DFT results

| crystal | symmetry | system | theory | remark | formation energy [eV] |
|---|---|---|---|---|---|
| M'-YTaO4 | - | neutral Y-site vacancy, 24-atom cell, from the pure elements | MACE-MPA-0+D3(BJ) (machine-learned potential) | - | 13.24 |
| ScNi2Si2 | I4/mmm | neutral Ni vacancy, 25-atom cell, from the pure elements | PET-OMat-S (machine-learned potential) | - | 1.40 |
| InGa2Al3N6 | P3m1 | neutral Al antisite on the In site, 48-atom cell, from the pure elements | PBE | - | -3.65 |
| Al3PAs2 | P3m1 | neutral P-site vacancy, 54-atom cell, from the pure elements | r2SCAN | doubtful: it includes the strain energy of another functional's geometry | 4.76 |